Fm-3m TiN(100) on P42/mnm MgSb2O6(001) | r2SCAN+rVV10 | shortest distance across the interface 1.71 Å | dipole potential step across the interface -2.18 eV
Sn(100) [I41/amd]/Zr3N4(100) [Pnma] junction | r2SCAN+rVV10 | shortest distance across the interface 2.13 Å | dipole potential step across the interface 0.544 eV
TiN(100) [Fm-3m]/AgGaSe2(101) [I-42d] junction | r2SCAN+rVV10 | shortest distance across the interface 2.69 Å | dipole potential step across the interface -2.67 eV
Ca2PI(10-14) [R-3m]/Si(100) [Fd-3m] junction | r2SCAN+rVV10 | shortest distance across the interface 2.29 Å | dipole potential step across the interface -1.50 eV
F-43m BAs(100) on I4/mmm Ca4Bi2O(001) | r2SCAN+rVV10 | shortest distance across the interface 2.73 Å
Ba3SnO(110) [Pm-3m]/As2Se3(010) [P21/c] junction | r2SCAN+rVV10 | shortest distance across the interface 2.62 Å | dipole potential step across the interface -2.53 eV
Ni2Si(001) [Pnma]/BaBiO3(111) [C2/m] junction | r2SCAN+rVV10 | shortest distance across the interface 1.62 Å | dipole potential step across the interface 0.443 eV
Fm-3m Ag(110) on P4/mmm K2PtCl4(100) | r2SCAN+rVV10 | shortest distance across the interface 2.81 Å | dipole potential step across the interface 1.65 eV
Y5Si3(10-10) [P63/mcm]/HgCdO2(100) [C2/m] junction | r2SCAN+rVV10 | shortest distance across the interface 2.06 Å | dipole potential step across the interface -1.21 eV
Ta(110) [Im-3m]/Sb2Se3(100) [Pnma] junction | r2SCAN+rVV10 | shortest distance across the interface 2.50 Å | dipole potential step across the interface 0.154 eV
CuAl2(101) [I4/mcm]/Bi2MgO6(100) [P42/mnm] junction | r2SCAN+rVV10 | shortest distance across the interface 1.73 Å | dipole potential step across the interface -0.178 eV
Fm-3m TbAs(100) on R-3m NaYS2(10-14) | r2SCAN+rVV10 | shortest distance across the interface 2.81 Å | dipole potential step across the interface 0.572 eV
ZnGa2S4(100) [I-4]/Cu2ZnSnS4(100) [I-4] junction | r2SCAN+rVV10 | shortest distance across the interface 2.29 Å
RuSe2(100) [Pa-3]/ZnCr2O4(100) [Fd-3m] junction | r2SCAN+rVV10 | shortest distance across the interface 2.07 Å | dipole potential step across the interface -1.23 eV
I-42m Cu2CdGeSe4(103) on Fd-3m C(100), fit 2 | r2SCAN+rVV10 | shortest distance across the interface 1.96 Å
PtCoO2(01-12) [R-3m]/BaZrO3(110) [Pm-3m] junction | r2SCAN+rVV10 | shortest distance across the interface 1.89 Å | dipole potential step across the interface 0.851 eV